DFT results

We ran r2SCAN on an In atom (bonded to 4 O; to 5 O without the defect; 2.76 Å from the defect) at an O vacancy (charge +2; the missing O was bonded to 1 In and 3 Zn; nearest metals Zn at 2.0 Å, Zn at 2.1 Å, Zn at 2.5 Å, In at 2.8 Å and In at 2.9 Å) in a-In-Zn-O (cation ratio In:Zn = 1:2) (remark: not checked against measurements; a learned potential made the glass; includes a lasting rearrangement of the glass; without the cell's charged background, about 0.2 eV higher per unit of positive charge; with the core hole its sign may differ) and found that its initial-state In 1s core-level shift (CLS) from the mean In binding energy in the defect-free film is 0.66 eV and its initial-state ΔBE(In 1s) vs. the same atom without the defect is 0.50 eV.